Computed values

## monoclinic HfO2 [P21/c], Ba on Hf's site next to F on O's site, on the O site with 3 Hf neighbours at a mean 2.08 Å, net spin 0 μB at charge +1 and 1 μB at charge 0
HSE06 results
remark: one charge is never the lowest (negative U); from an extrapolated curve; such barriers missed their lab check, and real ones can be far lower
classical electron-capture energy barrier from the crossing of the configuration-coordinate curves, initial charge +1: 0.01 eV
E_b (Marcus), electron capture, q = +1: 0.08 eV